Computed values

Within LDA, 4H-ZnS is found to have a formation energy of -0.97 eV atom⁻¹. In experiments on ZnS (phase not stated), the formation enthalpy is -1.0674 eV/atom (298.15 K).

CdZnSeTe (P3m1) was studied in PBE, where its formation energy equals -0.55 eV atom⁻¹.

Within PBEsol, hexagonal ordered ScIn0.5Ga0.5Se3 (P-6m2, no. 187) is found to have a formation energy of -0.90 eV atom⁻¹.

Within PBE, rhombohedral LuHfCr7 (R-3m, no. 166) is found to have a formation energy of 0.19 eV atom⁻¹.

Within LDA, CdSnO2 (P4mm) (remark: doubtful: it includes the strain energy of another functional's geometry) is found to have a formation energy of -1.21 eV atom⁻¹.

Within r²SCAN+rVV10, orthorhombic ordered CdS0.2Se0.6Te0.2 (Imm2, no. 44) is found to have a formation energy of -0.69 eV atom⁻¹.

Within PBEsol, Cu3Al (Pmmn) is found to have a formation energy of -0.21 eV atom⁻¹. Experiment gives Cu3Al (phase not stated) a formation enthalpy of -16.8 kcal/mol (298 K).

Within r²SCAN+rVV10, orthorhombic PtIr3Ge2Si2 (Amm2, no. 38) (remark: doubtful: it includes the strain energy of another functional's geometry) is found to have a formation energy of -0.31 eV atom⁻¹.